Computed values

rhombohedral (NO)(SO₃F) in R3m, #160; BSE on r2SCAN; N K-edge XLD 25.21 Mb; BSE core-exciton binding energy of the first N K-edge peak 5.1 eV